Computed values

[rVV10] SnPbSi2Se6 (P312): second-order elastic constant C44 = 2.10 GPa, isotropic Poisson ratio (VRH) = 0.342
[PET-OMAD-S (machine-learned potential)] MgZnIn (P-62m) (remark: without LO-TO splitting): highest Γ-point phonon frequency = 203 cm-1
[B3LYP] Mg2BN2Cl (C2/c) (remark: without LO-TO splitting): highest Γ-point phonon frequency = 1746 cm-1
[revTPSS] AlB2P2Sb (P3m1): theoretical bandgap energy = 0.31 eV
[LDA (VWN)] Rb2Cs2HgP2 (R-3m): theoretical bandgap energy = 0.59 eV
[HISS] Cu3Te2 (R32), constrained to the Pd3Te2 lattice: density of electronic states g(E) within roughly 0.2 eV on either side of the Fermi level = 0.591 states/eV per atom
[DFT-r2SCAN] Ta2Ti2CN (P3m1): ρλ along the c-axis = 11.40 10⁻¹⁶ Ω m²
[DFT (LDA)] Ti2RhN (R-3m): density of electronic states g(E) within roughly 0.2 eV on either side of the Fermi level = 0.821 states/eV per atom, average electron speed at the Fermi level = 2.936 10⁵ m/s